Calculated properties

When W2SO9 in Cmmm is calculated with SevenNet-0 (machine-learned potential), the lowest optical phonon at the zone centre (negative if imaginary) is -788.6 cm⁻¹. In experiments on unstrained InP (F-43m), the band gap is 1.35 eV (300 K). When InP (+1% biaxial strain in the (001) plane) is calculated with PBE0@PBE, the theoretical band gap is 1.9 eV. When PbSnSSe in P4/mmm (+2% uniaxial strain along [110]) is calculated with PET-OMat-S (machine-learned potential), the energy relative to the unstrained cell is 3.561 meV/atom and the uniaxial stress, positive in tension is 2.014 GPa. We ran EAM (force field) on Co3PtNi3 in R3m (+2% uniaxial strain along [0001], other dimensions held) and found that its energy relative to the unstrained cell is 4.111 meV/atom and its uniaxial stress, positive in tension is 5.581 GPa. We ran SevenNet-l3i5 (machine-learned potential) on Li4TaBiNb2O12 in R3 (+3% uniaxial strain along [0001]) and found that its energy relative to the unstrained cell is 5.087 meV/atom and its uniaxial stress, positive in tension is 4.868 GPa. When Fe2Co3Ni3 in P4mm (-0.5% uniaxial strain along [001]) is calculated with MACE-MPA-0 (machine-learned potential), the volume is 11 Å³ per atom. We ran WC on AgSnF6 in P-1 (remark: doubtful: it relaxed to a cell whose proportions differ from the given one's by over 8%) and found that its formation energy is -2.0 eV per atom. When Hf3S5Se in P3m1 is calculated with GGA-PBE, the hole mass (harmonic mean over directions) is 0.305 m_e.